Calculated properties

alpha-beryllium dibromide, uniaxial strain ∥ [001]: -3.6% | PBE+D3(BJ) | longest distance from Be to its first shell of neighbours: 2.180 Å | mean transverse strain: 0.889 %